Cd2OS (I-42d), (101) surface / r2SCAN / γ_surf 0.71 J/m²
Sn2Ta2O7 (Fd-3m), (331) surface / r2SCAN+rVV10 (remark: perhaps lowered by a distortion) / γ_surf 0.72 J/m²
BaLu2Se4 (Pnma) / a fit to the RPA's screening (on r2SCAN's bands) / inverse screening radius 1.24 Å⁻¹
Lu6Pt7Cu (R-3), (21-30) slab / r2SCAN / γ_surf 1.41 J/m²
Ge11Si6 (Imm2) / HSE06 / formation energy 0.04 eV per atom
Li5Al3Se6I2 (I-43m) / r2SCAN+rVV10 / density 3.57 g cm⁻³ / decomposition energy (negative if stable) 28 meV atom⁻¹ / cohesive energy (E_coh) 3.65 eV per atom
H8Si9C4O15F6 (P1) / HSE06 / calculated direct band gap 5.20 eV
LiAgSiS3 (P21), NSP calculation / r2SCAN+rVV10 / calculated direct band gap 1.95 eV
Fe5GeSi2 (Cmcm), (010) slab / r2SCAN / γ_surf 1.88 J/m²
W4MoCrZn6Al12 (Pm) / r2SCAN+rVV10 / calculated energy gap 0.00 eV
CoB (Cmcm) / r2SCAN / formation energy -0.27 eV per atom
TaMoC (P31m) / r2SCAN / bulk modulus 298 GPa
MgHf2N3 (Pnma), (203) slab / r2SCAN / γ_surf 1.53 J/m²
monoclinic Cu2GeS3 / r2SCAN / modulus of rigidity 37 GPa / Young's modulus E 96 GPa
Y6Ir17 (P-6m2), neutral V(Ir) / r2SCAN / change in total supercell magnetisation on introducing a vacancy 0.00 Bohr magnetons
NiRuP (P-62m) / r2SCAN / density 9.07 g cm⁻³ / decomposition energy (negative if stable) 90 meV atom⁻¹ / cohesive energy (E_coh) 5.28 eV per atom / density of states at the Fermi energy 0.58 per eV per atom
Ba3BeO3(O2) (Pmma) / r2SCAN / V/N 17.3 Å3/atom
Hf2Zr5B4N4 (R-3m) / r2SCAN / V/N 12.1 Å3/atom
Zn4TeS3 (R3m) / r2SCAN / density 4.65 g cm⁻³ / decomposition energy (negative if stable) 64 meV atom⁻¹ / cohesive energy (E_coh) 2.93 eV per atom
Sc2GaSiSe4 (P-3m1) / HSE06 / net magnetic moment μ 0.00 Bohr magnetons per atom
MgTiO2 (P-6m2), (10-10) surface / r2SCAN (remark: may be polar) / γ_surf 1.45 J/m²
Zn2SbN3 (Imm2), (100) slab / r2SCAN+rVV10 / γ_surf 1.52 J/m²
Ir6BeGa4Al (P21), (031) slab / r2SCAN / γ_surf 1.97 J/m²
TaNb4C5 (Immm) / r2SCAN / density 9.06 g cm⁻³ / decomposition energy (negative if stable) 11 meV atom⁻¹ / cohesive energy (E_coh) 7.81 eV per atom / density of states at the Fermi energy 0.35 per eV per atom
SbO(SO4)F (P21/c), (010) surface / HSE06, as a correction to r2SCAN+rVV10 / ionization energy (HSE06) 11.39 eV / electron affinity χ of the lowest-energy surface calculated with HSE06 7.70 eV
Sr2BiScO6 (P21/c) / HSE06 / V/N 13.7 Å3/atom
IrPd12Pt12Cu7 (P4/mmm) / r2SCAN / calculated energy gap 0.00 eV
Lu3TaO7 (C2221) / r2SCANh / formation energy -3.69 eV per atom
Ca3MgSnTe5 (Imm2) / r2SCAN+rVV10 / formation energy -1.38 eV per atom
GaAl(BO3)2 (R-3), interstitial Cl / r2SCAN+rVV10, against HSE06's band edges / donor ionization energy 3.75 eV / acceptor ionization energy 3.40 eV / deepest defect transition level, from the nearer of the VBM and CBM 3.40 eV
Mg3In4 (I4/mmm) / r2SCAN+rVV10 / formation energy -0.11 eV per atom
LuMg2O2(BO3) (Pbam), (001) slab / r2SCAN+rVV10 / γ_surf 1.40 J/m²